DFT results

r2SCAN predicts that CdPd2Ra2 (Immm) has an intraband plasma energy at the r2SCAN level of 3.88 eV, an electrical resistivity of a square nanowire 8 nm wide at 300 K (r2SCAN) of 59.0 μΩ-cm, a phonon-limited resistivity at 77 K from the Ziman formula (r2SCAN) of 14.94 μΩ-cm, a phonon-limited (1/ρ)(dρ/dT) at T = 300 K from r2SCAN of 0.34 % per K, a r2SCAN Drude scattering time τ at 300 K of 5.3 fs and a resistivity anisotropy ρ_max/ρ_min of 1.89.
r2SCAN gives Bi2LiPt (P-3m1) an intraband plasma energy at the r2SCAN level of 5.27 eV, an electrical resistivity of a square nanowire 8 nm wide at 300 K (r2SCAN) of 29.8 μΩ-cm, a phonon-limited resistivity at 77 K from the Ziman formula (r2SCAN) of 3.46 μΩ-cm, a phonon-limited (1/ρ)(dρ/dT) at T = 300 K from r2SCAN of 0.347 % per K, a r2SCAN Drude scattering time τ at 300 K of 10.7 fs and a resistivity anisotropy ρ_max/ρ_min of 2.30.
r2SCAN predicts that BaRu2Sb2 (I4/mmm) has an intraband plasma energy at the r2SCAN level of 3.07 eV, an electrical resistivity of a square nanowire 8 nm wide at 300 K (r2SCAN) of 42.0 μΩ-cm, a resistivity due to phonon scattering at 77 K, calculated with Ziman's formula of 6.89 μΩ-cm, a phonon-limited (1/ρ)(dρ/dT) at T = 300 K from r2SCAN of 0.347 % per K, a r2SCAN Drude scattering time τ at 300 K of 15.5 fs and a ρ_max/ρ_min over crystal directions in r2SCAN of 1.79.
r2SCAN predicts that H2LiPd (P4/mmm) has an intraband plasma energy at the r2SCAN level of 6.36 eV, an electrical resistivity of a square nanowire 8 nm wide at 300 K (r2SCAN) of 10.4 μΩ-cm, a phonon-limited resistivity at 77 K from the Ziman formula (r2SCAN) of 0.33 μΩ-cm, a phonon-limited (1/ρ)(dρ/dT) at T = 300 K from r2SCAN of 0.532 % per K, a r2SCAN Drude scattering time τ at 300 K of 17.9 fs and a resistivity anisotropy ρ_max/ρ_min of 3.94.